Calculated properties

hybrid DFT (HSE06) gives Sc2ZrNiAu2Al3 (space group Amm2) (remark: doubtful: it includes the strain energy of another functional's geometry) a ΔEf of -0.8 eV per atom. DFT (r2SCAN) gives bismuth substituting for ruthenium in B2 AlRu (1/16 substitution) a unit cell dimension a of 3.012 Å, an average nearest-neighbor distance at the 8-coordinate dopant site of 2.814 Å and a lattice volume change on a per-atom basis of 3.009 %. DFT-LDA predicts that the (110) surface of SnSi2Ge3 (space group C2/m) (7.9 Å film, hydrogen-capped) (remark: doubtful: it includes the strain energy of another functional's geometry) has an E_surf with the bulk solid and H2 molecules as reference states of 0.087 J/m². hybrid DFT (HSE06) predicts that a (10-11) slab of 4H hexagonal Ag (slab thickness = 9.0 Å) has a mean density of states in a window of roughly ±0.2 eV centred on EF of 0.262 states/eV per atom. r²SCAN+rVV10 predicts that bismuth substituting for silicon in ordered ZnSn0.5Si0.5N2 (space group Pmn2_1) (1/4 substitution) has a substitutional energy of 6.8 eV. hybrid DFT (HSE06) gives a neutral indium-site vacancy in In3Cu2Au3Pd (space group P-62m) (relative to the pure elements, supercell of 27 atoms) (remark: doubtful: it includes the strain energy of another functional's geometry) a ΔEf of 0.8 eV. AM05 predicts that ordered In0.5Ga0.5P (space group P-4m2) has a calculated widest band gap in the vicinity of the Fermi level of 0.958 eV and a calculated highest occupied to lowest unoccupied eigenvalue gap of 0.958 eV. Experimentally, In0.5Ga0.5P (phase not stated) has a band gap of 1.8 eV. r²SCAN+D3(BJ)-ATM gives a neutral As vacancy (site 3 of 7) in In5Ga2As7 (space group R3m) (42-atom cell, from the pure elements) (remark: doubtful: it includes the strain energy of another functional's geometry) a ΔEf of 2.7 eV. MACE-MPA-0 (machine-learned potential) predicts that lithium substituting for silver (site 4 of 5) in Al3Ag5 (space group R3m) (1/20 substitution) has a substitutional energy of -0.4 eV. hybrid DFT (HSE06) gives a neutral selenium-site vacancy (site 2 of 3) in a sheet of ordered HfPtS1.5Se2.5 (relative to the pure elements, supercell of 36 atoms) a ΔEf of 1.2 eV. DFT (r2SCAN) gives Ag5La4Sr (space group P4/mmm) a unit cell dimension a of 3.840 Å, a c of 19.12 Å, a mass density of 6.966 g/cc, an average distance from each atom to its closest neighbor of 3.294 Å and a shortest interatomic contact of 3.244 Å. DFT (r2SCAN) gives neutral antisite nickel on the aluminum sublattice (next to 6 Al, 4 Co, 2 Ni and 2 Ru) in Al6NiCo3Ru2 (space group Pmmm) (relative to the pure elements, supercell of 24 atoms) (remark: doubtful) a ΔEf of 1.6 eV.